Calculated properties

m-zirconia, Y_{Zr}-F_{O} complex, charge +1, spin 1/2, on the O site with 3 Zr at a mean 2.09 Å, about C1 symmetry, nucleus: O with 3 Zr at 2.07 to 2.18 Å, 2.59 Å from the atom with the most spin by r²SCAN on HSE06 geometries (remark: in a test radical the isotropic part was over 25% off the all-electron value) → isotropic ¹⁷O hyperfine coupling a -26.2 MHz, axial ¹⁷O hyperfine coupling b (A∥ = a + 2b) -24.3 MHz
ferroelectric orthorhombic hafnium oxide, H_{i}-Ti_{Hf} complex, charge -2, spin 1/2, about C1 symmetry, nucleus: O with 1 Ti at 2.12 Å and 3 Hf at 2.13 to 2.23 Å, 2.12 Å from the atom with the most spin by r²SCAN on HSE06 geometries (remark: the electron may be partly the host's own; in a test radical the isotropic part was over 25% off the all-electron value) → isotropic ¹⁷O hyperfine coupling a 0.96 MHz, axial ¹⁷O hyperfine coupling b (A∥ = a + 2b) -1.92 MHz
A-type lanthanum oxide, O_{i}-O_{i} complex, charge -1, spin 1/2, about C1 symmetry, nucleus: O with 4 La at 2.34 to 2.42 Å and 1 O at 2.49 Å, 2.49 Å from the atom with the most spin by r²SCAN on HSE06 geometries (remark: this charge is never the stable one; in a test radical the isotropic part was over 25% off the all-electron value) → isotropic ¹⁷O hyperfine coupling a -23.5 MHz, axial ¹⁷O hyperfine coupling b (A∥ = a + 2b) -18.3 MHz
HfZrO4 (Pc), W on Hf's site next to a vacancy of O, polar orthorhombic phase, Hf and Zr in alternate (001) planes, charge 0, spin 1, on the O site with 2 Hf and 2 Zr at a mean 2.19 Å, about C1 symmetry, nucleus: O with 1 Hf at 2.14 Å, 2 Zr at 2.15 to 2.21 Å and 1 W at 2.17 Å, 2.17 Å from the atom with the most spin by DD-PBE0 on HSE06 geometries → isotropic ¹⁷O hyperfine coupling a 3.04 MHz, axial ¹⁷O hyperfine coupling b (A∥ = a + 2b) 1.82 MHz, quadrupole coupling eQVzz/h of ¹⁷O -2.98 MHz, net spin on the atom (in its Voronoi cell) 0.056 electrons
α-alumina (R-3c, no. 167), Zn_{Al}-C_{O} complex, charge +2, spin 1/2, about C1 symmetry, nucleus: O with 3 Al at 1.79 to 1.91 Å, 2.59 Å from the atom with the most spin by DD-PBE0 on HSE06 geometries → isotropic ¹⁷O hyperfine coupling a -19.0 MHz, axial ¹⁷O hyperfine coupling b (A∥ = a + 2b) -7.01 MHz, quadrupole coupling eQVzz/h of ¹⁷O 2.67 MHz, net spin on the atom (in its Voronoi cell) 0.040 electrons
periclase (magnesium oxide), Pd_{Mg} defect, charge +1, spin 1/2, about D4h symmetry, nucleus: O with 5 Mg at 2.05 to 2.11 Å and 1 Pd at 2.21 Å, 2.21 Å from the atom with the most spin, mean of 2 alike by PBEsol on HSE06 geometries → isotropic ¹⁷O hyperfine coupling a -66.8 MHz, axial ¹⁷O hyperfine coupling b (A∥ = a + 2b) -25.5 MHz, quadrupole coupling eQVzz/h of ¹⁷O -2.95 MHz, net spin on the atom (in its Voronoi cell) 0.158 electrons
cubic Y2O3 (Ia-3), Ge on Y's site next to Hf on Y's site, charge -1, spin 1/2, on the Y site with 6 O at a mean 2.28 Å and the Y site with 6 O at a mean 2.28 Å, about C1 symmetry, nucleus: O with 1 Hf at 2.05 Å and 2 Y at 2.26 to 2.27 Å, 3.18 Å from the atom with the most spin by r²SCAN on HSE06 geometries (remark: in a test radical the isotropic part was over 25% off the all-electron value) → isotropic ¹⁷O hyperfine coupling a -13.0 MHz, axial ¹⁷O hyperfine coupling b (A∥ = a + 2b) -2.81 MHz
zircon-type hafnium silicate, La_{Hf}-Al_{Si} complex, charge -1, spin 1/2, about C1 symmetry, nucleus: O with 1 Al at 1.69 Å, 1 Hf at 2.02 Å and 1 La at 2.35 Å, 2.47 Å from the atom with the most spin by DFT-HSE06 → isotropic ¹⁷O hyperfine coupling a -7.96 MHz, axial ¹⁷O hyperfine coupling b (A∥ = a + 2b) -19.5 MHz, quadrupole coupling eQVzz/h of ¹⁷O 2.74 MHz, field-gradient asymmetry η 0.31, net spin on the atom (in its Voronoi cell) 0.108 electrons, net s spin on the atom (in its PAW sphere) 0.002 electrons
antiferrodistortive strontium titanate, Ru_{Ti} defect, charge -1, spin 1/2, about C4h symmetry, nucleus: O with 2 Ti at 1.94 to 1.98 Å and 2 Sr at 2.66 to 2.69 Å, 4.26 Å from the atom with the most spin, mean of 4 alike by DD-PBE0 on HSE06 geometries (remark: some of the distortion may be the host's own) → isotropic ¹⁷O hyperfine coupling a -0.52 MHz, axial ¹⁷O hyperfine coupling b (A∥ = a + 2b) -0.62 MHz, quadrupole coupling eQVzz/h of ¹⁷O -1.03 MHz, net spin on the atom (in its Voronoi cell) 0.003 electrons
α-quartz silica (P3221, no. 154), Cu_{i}-Hf_{Si} complex, charge 0, spin 1/2, about C1 symmetry, nucleus: O with 1 Si at 1.59 Å and 1 Hf at 1.98 Å, 2.56 Å from the atom with the most spin by r²SCAN on HSE06 geometries (remark: this charge is never the stable one; in a test radical the isotropic part was over 25% off the all-electron value) → isotropic ¹⁷O hyperfine coupling a -51.5 MHz, axial ¹⁷O hyperfine coupling b (A∥ = a + 2b) -15.2 MHz
InGaZnO4 (P2/m), W on In's site next to a vacancy of Ga, Ga and Zn ordered in rows, charge -1, spin 1/2, on the In site with 6 O at a mean 2.19 Å, about C1 symmetry, nucleus: O with 1 W at 2.00 Å, 1 Ga at 2.09 Å and 2 In at 2.27 to 2.31 Å, 2.0 Å from the atom with the most spin by PBEsol on HSE06 geometries (remark: sensitive to the k-mesh) → isotropic ¹⁷O hyperfine coupling a -2.65 MHz, axial ¹⁷O hyperfine coupling b (A∥ = a + 2b) -4.63 MHz, net spin on the atom (in its Voronoi cell) 0.044 electrons
beta-Ga2O3 (C2/m), Be on Ga's site next to Hf on Ga's site, charge +1, spin 1/2, on the Ga site with 4 O at a mean 1.84 Å and the Ga site with 6 O at a mean 2.00 Å, about C1 symmetry, nucleus: O with 1 Be at 1.60 Å and 2 Ga at 1.83 to 1.94 Å, 2.66 Å from the atom with the most spin by r²SCAN on HSE06 geometries (remark: in a test radical the isotropic part was over 25% off the all-electron value) → isotropic ¹⁷O hyperfine coupling a -5.96 MHz, axial ¹⁷O hyperfine coupling b (A∥ = a + 2b) -7.68 MHz
wurtzite zinc oxide (P63mc, no. 186), Si_{Zn}-Cu_{Zn} complex, charge +2, spin 1/2, about C1 symmetry, nucleus: O with 1 Cu at 1.89 Å and 3 Zn at 1.95 to 2.03 Å, 1.89 Å from the atom with the most spin by r²SCAN on HSE06 geometries (remark: in a test radical the isotropic part was over 25% off the all-electron value) → isotropic ¹⁷O hyperfine coupling a -18.4 MHz, axial ¹⁷O hyperfine coupling b (A∥ = a + 2b) -14.1 MHz
zircon (ZrSiO4), Y_{Zr}-Y_{Zr} complex, charge -1, spin 1/2, about Cs symmetry, nucleus: O with 1 Si at 1.61 Å, 1 Y at 2.23 Å and 1 Zr at 2.23 Å, 2.97 Å from the atom with the most spin, mean of 2 alike by PBEsol on HSE06 geometries → isotropic ¹⁷O hyperfine coupling a -2.49 MHz, axial ¹⁷O hyperfine coupling b (A∥ = a + 2b) -5.62 MHz, net spin on the atom (in its Voronoi cell) 0.035 electrons
rutile titanium dioxide, Cr_{Ti} defect, charge +1, spin 1/2, about C1 symmetry, nucleus: O with 1 Cr at 1.84 Å and 2 Ti at 2.01 to 2.06 Å, 1.84 Å from the atom with the most spin by r²SCAN on HSE06 geometries (remark: in a test radical the isotropic part was over 25% off the all-electron value) → isotropic ¹⁷O hyperfine coupling a 1.72 MHz, axial ¹⁷O hyperfine coupling b (A∥ = a + 2b) -8.66 MHz